Calculated properties

1. monoclinic SrCa5Se6 (C2/m): HSE06 a 7.350 Å, b 12.73 Å, c 7.349 Å, theoretical density 3.902 g/cm^3, average distance from each atom to its closest neighbor 2.961 Å, cell angle beta (conventional cell) 109.5 °
2. monoclinic B6P5As (Cm): BEEF-vdW hole effective mass (harmonic mean over directions) 0.287 m_e
3. triclinic AlBrI2 (P-1), P = 4 GPa: HSE06+D3 volume 31 Å^3/atom
4. orthorhombic ScZr2Au3Al3 (Amm2), ε_biax = +1% in the (001) plane: LDA calculated E_g 0.0 eV
5. thortveitite-type In2Si2O7, -1.6% strain applied along the [001] axis: BEEF-vdW calculated E_g (direct) 3.115 eV
6. PdIn2 (I4/mcm): HSE06 (remark: doubtful) density of electronic states g(E) within roughly 0.2 eV on either side of the Fermi level 0.324 states/eV per atom
7. trigonal In2PAs (P3m1): HSE06 calculated E_g (direct) 0.611 eV
8. trigonal ZrNbSe2Te2 (P-3m1), constrained to the ZrTiSe2Te2 lattice: rev-vdW-DF2 c33 59.72 GPa, c44 24.69 GPa, Poisson's ratio ν_H in the Hill approximation 0.214
9. tetragonal Ba5As2OTe (P4/mmm), constrained to the Ba5Sb2OTe lattice: MACE-MPA-0 (machine-learned potential) bulk modulus K 25 GPa
10. orthorhombic CuZn5 (Cmmm): MACE-MPA-0 (machine-learned potential) isotropic shear modulus μ (Hill approximation) 23.40 GPa, VRH Young's modulus 63.59 GPa, Poisson's ratio ν_H in the Hill approximation 0.359, polycrystalline P-wave velocity 3.720 km s⁻¹, speed of sound (shear waves, polycrystal) 1.745 km s⁻¹, θ_D from elastic constants 242.3 K
11. tetragonal ScNi4As2 (P4_2/mnm): LDA (remark: doubtful: it includes the strain energy of another functional's geometry) heat of formation -0.6 eV/atom
12. hexagonal Zn4AlGaO7 (P6_3/mmc), +3% equibiaxial strain in (0001), other strain components zero: r²SCAN strain energy per atom 23.16 meV per atom, mean in-plane normal stress in the tension-positive convention 10.83 GPa